Crystal & Space group & System & expt. & Functional & Remark & Result \\
\hline
Ba2 Hf7 Se16 & R$\bar{3}$, No. 148 & - & - & r2SCAN & doubtful: it includes the strain energy of another functional's geometry & enthalpy of formation -1.57 eV/atom \\
Al1 Ga2 N3 & P$\bar{3}$m1, No. 164 & - & - & PBE & - & elastic constant C$_{33}$ 532.3 GPa; elastic constant C$_{44}$ 129.2 GPa; Hill-averaged Poisson ratio 0.219; longitudinal acoustic velocity (polycrystalline average) 8.331 km/s; speed of sound (shear waves, polycrystal) 4.997 km/s; Debye characteristic temperature from elastic data 782.3 K \\
Zn2SSe & P3m1 & -3% biaxial strain in the (0001) plane & - & PBEsol & - & length of lattice vector a 3.768 Å; cell length c 25.96 Å; density 5.030 g/cm³; average nearest-neighbor distance 2.331 Å; smallest first-neighbour distance of sulfur 2.301 Å; maximum first-shell bond length around sulfur 2.320 Å \\
Pb1 Se2 Sn1 & R$\bar{3}$m, No. 166 & - & - & PET-OMAD-S (machine-learned potential) & without LO-TO splitting & highest-frequency Γ mode without LO–TO splitting 137 cm⁻¹ \\
ordered Cd$_{0.5}$Hg$_{0.5}$S$_{0.5}$Te$_{0.5}$ & R3m, No. 160 & 1.5 GPa & - & PBEsol+D3 & without LO-TO splitting & highest-frequency Γ mode without LO–TO splitting 298 cm⁻¹ \\
SiGeO4 & P-421m & - & - & PBE & - & enthalpy of formation -2.09 eV/atom \\
Sn2Ge3Se5 & C2/m & -1% biaxial strain in the (001) plane & - & PBEsol & - & maximum first-shell bond length around tin 2.952 Å; strain along the (001) plane normal 0.664 % \\
S2 Se6 Sn3 Ti1 & P$\bar{3}$m1, No. 164 & - & - & PET-OMAD-S+D3(BJ) (machine-learned potential) & - & enthalpy of formation -0.58 eV/atom \\
ordered PdNiGe$_{0.5}$Si$_{1.5}$ & Pm, No. 6 & +3% isotropic strain within the (001) plane & - & SevenNet-l3i5 (machine-learned potential) & - & average volume per atom 14.3 Å³/atom \\
ordered Ga$_{0.4}$Al$_{0.6}$P$_{0.4}$As$_{0.6}$ & Imm2, No. 44 & - & - & HSE06 & - & calculated bandgap 2.10 eV \\
stannite Cu$_2$ZnGeSe$_4$ & - & +1% isotropic strain within the (001) plane & - & LDA & - & strain energy per atom 1.021 meV per atom; mean in-plane normal stress in the tension-positive convention 0.817 GPa \\
Hf1 Ir1 Si2 & Pmma, No. 51 & - & - & PBE & - & average volume per atom 16.1 Å³/atom \\
O5 Ta2 & Pmmn, No. 59 & - & - & PBEsol & doubtful & cell length c 3.867 Å \\
Pd1 S1 Se1 & P2$_1$/c, No. 14 & - & - & r2SCAN+rVV10 & - & average volume per atom 20.5 Å³/atom \\
ordered W$_{0.5}$Mo$_{0.5}$N & P6$_3$/mmc, No. 194 & +1.5% isotropic strain within the (0001) plane & - & PBE & - & average volume per atom 10.4 Å³/atom \\
ordered CaTe$_{0.75}$Se$_{0.25}$ & Pm$\bar{3}$m, No. 221 & - & - & PW91 & - & calculated E$_g$^dir 1.554 eV \\
LuPtGa2 & P4/mmm & - & - & PET-OMat-S (machine-learned potential) & - & enthalpy of formation -0.70 eV/atom \\
ordered YRe$_2$Si$_{0.5}$Ge$_{0.5}$C & Amm2, No. 38 & -1.2% isotropic strain within the (001) plane & - & r2SCAN & doubtful: the average over energy may be far from the value at the Fermi level itself, and can even change the other way & density of states N(E) averaged over approximately E$_F$ ± 0.2 eV 0.479 states/eV per atom \\
HfSnS2Se2 & P3m1 & -2.4% biaxial strain in the (0001) plane & - & PBE & - & calculated E$_g$^dir 1.101 eV \\
Ge1 N2 O1 Si1 & Cc, No. 9 & +1.5% isotropic strain within the (010) plane & - & PBEsol & - & length of lattice vector a 9.286 Å; unit cell dimension b 5.606 Å; cell length c 5.066 Å; density 3.646 g/cm³; average nearest-neighbor distance 1.705 Å; smallest first-neighbour distance of silicon 1.636 Å \\
Co1 Cu1 Zr2 & Pm, No. 6 & - & - & EAM (force field) & doubtful: it relaxed to a cell whose proportions differ from the given one's by over 8% & bulk modulus B$_0$ 123 GPa \\
O2 Sn1 & R32, No. 155 & - & O2 Sn1 (P42/mnm): shear modulus = 98 GPa (polycrystal, 293 K), Young's modulus = 263 GPa (298 K) & LDA & - & modulus of rigidity (Hill average) 7.56 GPa; VRH Young's modulus 20.70 GPa; elastic constant C$_{11}$ 28.84 GPa; elastic constant C$_{12}$ 13.65 GPa; elastic constant C$_{13}$ 27.83 GPa \\
ordered Ga$_{0.8}$Al$_{0.2}$P & R3m, No. 160 & under +6.75% shear between [11$\bar{2}$0] and [1$\bar{1}$00] & - & HSE06 & - & calculated bandgap 1.72 eV \\
Au1 Nd1 Pb1 & P6$_3$/mmc, No. 194 & - & - & PBEsol & - & average volume per atom 24.8 Å³/atom \\
cubic perovskite PbTiO$_3$ & - & - & - & GW (G0W0 from PBE) & - & calculated E$_g$^dir 2.835 eV \\
Pb2HfTiO6 & Imm2 & - & - & r2SCAN & - & calculated bandgap 2.75 eV \\
O8 Rb3 Ta1 & I$\bar{4}$2m, No. 121 & with the lattice vectors of Cs$_3$TaO$_8$ & - & PBEsol & - & average nearest-neighbor distance 1.904 Å; mean first-shell distance at the Rb site 3.182 Å \\
GeSi2O6 & C2 & -1.6% uniaxial strain along [001] & - & MACE-MPA-0 (machine-learned potential) & - & average volume per atom 13.5 Å³/atom \\
ordered KTa$_{0.5}$Nb$_{0.5}$O$_3$ & R3m, No. 160 & 4 GPa & - & r2SCAN+rVV10 & - & calculated E$_g$^dir 2.439 eV \\
rutile-type ZrO$_2$ & - & - & - & WC & doubtful & m$_e$* 0.79 m_0 \\
ordered Mg$_{0.4}$Cd$_{0.2}$Hg$_{0.4}$Se & I$\bar{4}$m2, No. 119 & - & - & LDA & - & average volume per atom 26.9 Å³/atom \\
Co3 Fe2 Ni6 Pt1 & Pm, No. 6 & (010) in-plane biaxial strain of +2%, no out-of-plane cell relaxation & - & optB88-vdW & - & density of states N(E) averaged over approximately E$_F$ ± 0.4 eV 1.085 states/eV per atom; spin polarization P close to the Fermi level -55.24 %; maximum local spin moment 2.830 Bohr magnetons \\